[r2SCAN meta-GGA] a-InGaZnO4, O atom (bonded to 1 In, 1 Ga and 2 Zn; 3.82 Å from the defect) at interstitial H (charge +1; as a hydroxyl; nearest metals Zn at 2.5 Å, Ga at 2.5 Å, In at 2.6 Å, Zn at 2.6 Å and In at 2.9 Å) (remark: not checked against measurements; a learned potential made the glass; includes a lasting rearrangement of the glass; without the cell's charged background, about 0.2 eV higher per unit of positive charge; with the core hole its sign may differ): initial-state ΔBE(O 1s) vs. the O mean in the defect-free film = 0.09 eV, initial-state contribution to the O 1s binding energy shift, referenced to the same atom with no defect present = -0.27 eV
[r2SCAN-D4/SMD//B3LYP-D4 with 12 explicit outer waters] the aqueous equilibrium [Al(C5H7O2)(H2O)4]²⁺ + C5H7O2⁻ ⇌ [Al(C5H7O2)2(H2O)2]⁺ + 2 H2O, ligand, in any protonation state: acetylacetonate (remark: the same calculation in ωB97M-V/SMD missed its lab check; the method's mean absolute error on like measurements is 1.9 log units; a structure keeps a stray imaginary mode): log K for binding at 25 °C = 8.0
[r2SCAN+rVV10] Si(001) 2x1 (rest of the surface covered with H), reaction AlCl3(g) → AlCl2* + Cl* (dissociative adsorption) at the two atoms of one dimer (bare Si and bare Si), 2.36 nm² supercell (remark: the saddle may be that of another motion): saddle-point distance R(Al···Si) of the bond formed in the reaction = 2.41 Å, saddle-point distance R(Cl···Si) of the bond formed in the reaction = 2.10 Å, saddle-point distance R(Al···Cl) of the bond broken in the reaction = 3.62 Å
[r2SCAN on r2SCAN+rVV10 geometries] unsupported (101) nanosheet comprising 5 cationic layers of t-Hf0.5Zr0.5O2 (P42/nmc), Miller indices referred to a 3.6 × 3.6 × 5.2 Å cell, alternating Hf and Zr planes, 2 H2O adsorbed per 45 Å² cell on each surface (remark: the same calculation in r2SCAN+rVV10 missed its lab check; it may have no barrier to the lower form; only metastable): surface energy (mean of both faces, relative to the crystal and free H2O at 0 K) = 0.29 J m⁻², [E(slab + n H2O) − E(bare slab) − n E(H2O)]/n = -1.382 eV
[r2SCAN meta-GGA] amorphous 1:2:1 indium-gallium-zinc oxide, O atom (bonded to 3 In and 1 Zn; 3.38 Å from the defect) at an O vacancy holding one H (charge -1; as H on metal; the missing O was bonded to 3 Ga; nearest metals In at 1.6 Å, Zn at 1.7 Å, In at 2.6 Å, Ga at 2.7 Å and Zn at 3.9 Å) (remark: such values missed their lab check; a learned potential made the glass; metals trap two of the electrons, and in HSE06 such forms are almost never as stable as charge +1): ¹⁷O quadrupolar coupling constant C_Q = -2.38 MHz, asymmetry parameter η of the electric field gradient tensor = 0.85
[r2SCAN meta-GGA] an O vacancy in a stack of monoclinic HfO2(001) between Ti3AlC(001) electrodes, 2.0 Å from the electrode's outer plane at interface 2, at a site bonded to 1 Al + 2 Hf, 7.5×10¹³ per cm² (remark: one site in one model; not checked against measurements): E^f at EF of the metal electrode, vs. O2 molecules = 5.88 eV, ΔE_scav for O from this site to an interstitial position in the bulk-like part of the electrode (< 0 favourable) = 1.72 eV, reaction energy for O scavenging from this site by an existing C vacancy in the electrode (negative = exothermic) = 0.26 eV, segregation energy of this site's O to the nearer interface (negative = segregation favored) = 0.49 eV
[optB88-vdW//rev-vdW-DF2] formation of cyclo[CH2CH2CH2CH2CHCH]* and H* from cyclo[CH2CH2CH2CH2CH2CH]* on the Co(0001) facet (remark: not checked against measurements): reaction energy for separately adsorbed reactants and products = -0.30 eV
[r2SCAN+rVV10] CuCl2(001), reaction CuI* + Cl* + HI(g) → CuI2* + HCl(g) at a top Cu atom (originally bonded to 4 Cl), 1.67 nm² cell (remark: not checked against measurements; a lower magnetic state may exist): ΔE_uptake of the ligand = -0.12 eV
[HSE06 + one-dimensional multiphonon theory] β-silicon nitride, (V_{N} + V_{Si}) complex, at the N site with 3 Si neighbors (average distance 1.73 Å), spin moment 0 μB in the -1 charge state and 1 μB in the -2 charge state, with the -1 charge state in a metastable structure (remark: a lower electronic state was found; one charge is never the lowest (negative U); near or past the s-wave limit, so it only shows fast capture; such values missed their lab check badly, and real capture can be far faster): hole trapping cross-section at room temperature, direct multiphonon mechanism, trap charge -2 before capture = 6.2e-14 cm², hole trapping cross-section at 150 K, direct multiphonon mechanism, trap charge -2 before capture = 1.2e-13 cm², hole trapping cross-section at 450 K, direct multiphonon mechanism, trap charge -2 before capture = 4.5e-14 cm², Cp (300 K, direct multiphonon capture, defect charge q = -2 before capture) = 7.2e-07 cm³/s, activation energy of the hole capture cross section near 300 K for charge state -2 = -0.02 eV
[r2SCAN+rVV10] BuOH adsorbed on Ru(0001), with a quarter layer of O in hcp hollows (2×2), coverage 0.99 per nm², intact: substrate deformation energy E_def,sub = 0.06 eV, adsorbate strain energy (distortion/interaction analysis) = 0.05 eV, ΔE_int of the deformed adsorbate and slab = -1.52 eV, nonlocal dispersion component of E_ads = -0.49 eV
[BEEF-vdW on rev-vdW-DF2 geometries] clean (0001) facet of α-phase Al2O3, ordered monolayer of the phosphonic acid C12H27O3P (R-PO(OH)2 → RPO3H* + H*, R = dodecyl, H* on a surface anion), coverage 2.56 molecules nm⁻², 1 per surface cell (remark: not checked against measurements; protons moved, so the layer isn't quite the equation's product; includes a rearrangement of the surface): SAM formation energy per molecule vs the unfunctionalized surface and gas-phase precursor (negative if exothermic) = -4.67 eV
[PBE0-D3(BJ)//ωB97X-D3(BJ)] gaseous MnH(CO)5, name: pentacarbonylhydridomanganese (remark: not checked against measurements): adiabatic EA = 0.53 eV, vertical detachment energy (VDE) of the anion = 2.07 eV
[r2SCAN meta-GGA] germanium (Ge), point defect F_{i}, lowest-energy configuration for each charge state: lowest of the three principal elastic dipole components, charge +1, Fermi level pinned to the VBM (positive = lattice dilation) = 4.6 eV, intermediate principal component of the defect elastic dipole in charge state +1, Fermi energy at the valence-band maximum, positive for a defect that expands the host = 4.7 eV, largest elastic dipole eigenvalue at charge +1, Fermi energy at the valence-band maximum (positive if the lattice expands) = 15.5 eV
[r2SCAN+rVV10] Cr(acac)3 adsorbed on bare Cu(111), coverage 0.67 per nm², intact (remark: partly dissociated, with a bond stretched by over 18%): substrate deformation energy E_def,sub = 0.16 eV, adsorbate strain energy (distortion/interaction analysis) = 2.49 eV, ΔE_int of the deformed adsorbate and slab = -3.82 eV, nonlocal dispersion component of E_ads = -1.42 eV
[ωB97M-V//ωB97X-D3(BJ)] gas-phase electron-impact dissociative ionization MoO2Cl + e⁻ → Cl⁺ + MoO2 + 2e⁻ (remark: not checked against measurements): thermodynamic threshold (T = 0 K) = 17.52 eV
[PBEsol + transition-state theory with r2SCAN vibrations] tetragonal titanium trialuminide (Al3Ti) [No. 139], point defect Ti_{i}, Al3Ti-type structure (remark: the same calculation in r2SCAN missed its lab check on diffusion in compounds; its lowest form is Ti on Al's site plus Al interstitial): log10 D_defect (cm²/s) at 300 °C, in-plane (⊥ c) = -17.0
[B2GP-PLYP-D3(BJ)//ωB97X-D3(BJ)] reaction InCl2(NSi2H6)(g) + e⁻ → InCl(NSi2H6)⁻(g) + Cl(g) (remark: not checked against measurements): thermodynamic threshold (T = 0 K) = 0.49 eV
[rev-vdW-DF2] reaction Mo(CH2CHCH2)Cp(CO)* → Mo(CH2CHCH2)(Cp)* + CO* on Mo(321) (remark: this method missed its lab check; the barrier may be too low, as DFT didn't follow the whole path): activation energy (Ea) relative to the adsorbed reactant state = 0.72 eV
[PBE0-D3(BJ)] gas-phase reaction Sb(CF3)3 → Sb(CF3)2 + CF3: d(Sb-C) to the leaving ligand in the reactant = 2.224 Å, total bond order to the leaving ligand (Wiberg-Mayer analysis) = 0.84, relaxed force constant of the dissociating bond = 182 N/m, net Bader charge on the leaving group in the reactant = -0.39 e, De (frozen fragment geometries) = 234 kJ/mol
[HSE06-D3(BJ)//r2SCAN+rVV10] fluorinated m-HfO2(-111) with 18.3 F/nm², reaction Hf* + 4 F* + CO(g) → Hf vacancy + HfF4(CO)(g) at a top Hf atom (originally bonded to already come out onto the surface, 6.3 Å from its site, and has 6 F), 1.31 nm² supercell with the surface rebuilt (remark: not checked against measurements; the surface has many rebuilt forms, and lower ones may exist; the surface is metastable, as it has a lower form): overall reaction energy per removed atom = 2.33 eV
[r2SCAN meta-GGA] an extra Mg atom in hydrogenated amorphous silicon carbide (SiC:H) with 42% H, mean over cells' lowest sites (remark: not checked against measurements; the glass is a bond-switching model): (+2/0) transition level above the valence band = 0.57 eV
[rev-vdW-DF2] an adlayer of CO on Si-terminated tetragonal MoSi2(112), 1.24 nm² cell (remark: not checked against measurements; at best metastable in rev-vdW-DF2; lies above a mixture of thinner and denser layers in rev-vdW-DF2): average binding energy per adsorbate at 12.9 per nm², with negative meaning bound = -0.41 eV
[PBEsol on r2SCAN geometries] K_i in a-SiCN:H ([H] = 21 at.%), EF = E_CBM − Eg/2 (remark: not checked against measurements; the glass is a bond-switching model; the guest binds to a flaw of the glass in some cells): preferred charge state = 1 e
[optB88-vdW//rev-vdW-DF2] CHC on the Co/Si-terminated CoSi(100) surface at an initial Si adatom coverage of 16.2 nm⁻², surface cell area 1.17 nm² (remark: the same calculation in rev-vdW-DF2 missed its lab check on clean surfaces; the surface itself rearranges; the layer rearranges into a lower form than its reference; the layer is metastable): formation energy with CH4(g) and H2(g) as reference states = 2.13 eV, ΔΔE_ads vs. clean surface (positive = weaker binding) = -1.09 eV